DFT results

crystal & symmetry & system & functional & remark & result \\
\hline
GaAlO$_3$ & No. 160 & sheet, 2 ML & PBE+D3(BJ) & doubtful & workfunction 4.1 eV \\
InAlP2 & Pmn21 & (100) surface, 6.0 Å film & DFT (PBEsol) & - & surface energy σ 0.8 J/m^2 \\
SnSe$_2$O$_6$ & No. 14 & N$_{O}$ center (site 2 of 3), 8.33% N-doped & HSE06@PBE & - & theoretical gap between the highest occupied and lowest unoccupied levels 2.564 eV; total spin moment per cell 1 Bohr magnetons; maximum site-projected spin moment 0.297 Bohr magnetons \\
hcp Ru & No. 194 & (0001) surface plane, t$_{film}$ = 12.9 Å & WC & - & average DOS within approximately ±0.2 eV of the Fermi level 1.024 states/eV per atom \\
Mg3ZnO4 & P-43m & - & rigid-ion Morse (force field) & - & V/N 12 A^3/atom \\
WMo & Cmme & (010) surface, 8.9 Å film & r2SCAN meta-GGA & doubtful: it includes the strain energy of another functional's geometry & surface energy σ 3.3 J/m^2 \\
LuHf$_2$Zr & No. 187 & (11-20) surface plane, t$_{film}$ = 6.4 Å & DFT (PBEsol) & - & average DOS within approximately ±0.2 eV of the Fermi level 1.227 states/eV per atom \\
orthorhombic PtGe & - & (001) surface plane, t$_{film}$ = 12.1 Å & AM05 & - & average DOS within approximately ±0.2 eV of the Fermi level 0.345 states/eV per atom \\
Ni2In3 & P-3m1 & - & DFT-LDA & - & average DOS within approximately ±0.2 eV of the Fermi level 0.323 states/eV per atom \\
MoWSSe$_3$ & No. 156 & Vac$_{W}$ (q = 0) center, 24-atom cell, chemical potentials of the pure elements & DFT-LDA & doubtful: it includes the strain energy of another functional's geometry & E$_{form}$ 5.0 eV \\
TiZrCN & R3m & Si substituting for C, 1 in 7 & r2SCAN meta-GGA & - & unit cell dimension a 3.217 Å; cell length c 15.66 Å; mean dopant–neighbour distance over the 6 closest atoms 2.442 Å; ΔV/V (per-atom volumes) 4.048 % \\
β-Y$_2$Si$_2$O$_7$ & - & (110) surface plane, t$_{film}$ = 10.7 Å & HSE03 & - & ionization energy 7.3 eV \\
ordered W$_{0.5}$Mo$_{0.5}$Si$_2$ & No. 12 & - & PET-OMAD-S (machine-learned potential) & - & bulk modulus K 208 GPa \\
Zn2STe & R3m & (11-20) surface, 6.1 Å film & HSE06@PBE & - & theoretical minimum direct band gap 2.749 eV \\
ordered TaW$_{1.5}$Mo$_{0.5}$ & No. 35 & - & r2SCAN meta-GGA & - & average DOS within approximately ±0.4 eV of the Fermi level 0.527 states/eV per atom \\
SnSi5 & Imm2 & - & r2SCAN meta-GGA & - & V/N 22 A^3/atom \\
AlTaO$_4$ & No. 109 & (110) surface plane, t$_{film}$ = 4.6 Å & DFT (PBEsol) & - & ionization energy 8.0 eV \\
SrCu$_2$S$_2$ & No. 139 & - & DFT (PBEsol) & - & V/N 17 A^3/atom \\
L12 Fe$_3$Ge & - & (111) surface plane, t$_{film}$ = 10.5 Å & WC & - & total magnetic moment per atom 1.7 μ_B/atom \\
chalcopyrite MgGeAs$_2$ & - & (110) surface plane, t$_{film}$ = 6.3 Å & DFT-LDA & - & ionization energy 5.2 eV \\
Sr$_2$MnO$_4$ & No. 139 & Vac$_{O}$ (q = 0) center (next to 1 Mn), 28-atom cell, chemical potentials of the pure elements & DFT (PBEsol) & - & E$_{form}$ 4.1 eV \\
BaSrZrTiO6 & F-43m & - & DFT-LDA & - & theoretical E$_{gap}$ 2.4 eV \\
cotunnite-type BaI$_2$ & - & (001) surface plane, t$_{film}$ = 16.3 Å & HSE06@PBE & - & theoretical E$_{gap}$ 4.6 eV \\
CoNi$_2$Al$_3$ & No. 11 & (010) surface plane, t$_{film}$ = 4.0 Å & DFT-LDA & doubtful: it includes the strain energy of another functional's geometry & surface energy σ 2.2 J/m^2 \\
C40 TaSi2 & P6222 & (0001) surface, 10.9 Å film & DFT-LDA & - & average DOS within approximately ±0.2 eV of the Fermi level 0.692 states/eV per atom \\
ordered Sn$_{0.5}$Ge$_{0.5}$O$_2$ & No. 65 & (010) surface plane, t$_{film}$ = 9.8 Å & PET-OMat-S (machine-learned potential) & - & surface energy σ 1.0 J/m^2 \\
rock-salt HfN & - & Vac$_{N}$ (q = 0) center, 32-site supercell, μ_Hf at the Hf-rich limit & DFT (PBE) & doubtful: it includes the strain energy of another functional's geometry & E$_{form}$ -0.4 eV \\
hcp Ag & No. 194 & (0001) surface plane, t$_{film}$ = 11.7 Å & PBE+D3(BJ) & doubtful & average DOS within approximately ±0.2 eV of the Fermi level 0.287 states/eV per atom \\
Li$_2$NaAgS$_2$ & No. 115 & Zn$_{Li}$ center (site 2 of 2), 1-in-8 replacement & DFT (PBE) & - & unit cell dimension a 4.361 Å; cell length c 6.067 Å; mean dopant–neighbour distance over the 4 closest atoms 2.698 Å; ΔV/V (per-atom volumes) 1.490 % \\
Mg3CdSSeTe2 & Pmm2 & - & HSE03 & doubtful: it includes the strain energy of another functional's geometry & energy relative to the composition-weighted average of Cd$_4$SSeTe$_2$ and Mg$_4$SSeTe$_2$ in their Pmm2 forms 4.344 meV atom⁻¹ \\
WTaS$_4$ & No. 164 & Vac$_{Ta}$ (q = 0) center, 48-atom simulation cell & DFT-LDA & - & average DOS within approximately ±0.4 eV of the Fermi level 0.298 states/eV per atom \\
HfZrCN & No. 123 & - & PET-OMat-S (machine-learned potential) & - & G$_H$ 166.2 GPa; VRH Young's modulus 404.4 GPa; C$_{11}$ 449.8 GPa; C$_{12}$ 156.0 GPa; C$_{13}$ 103.8 GPa; C$_{33}$ 512.2 GPa \\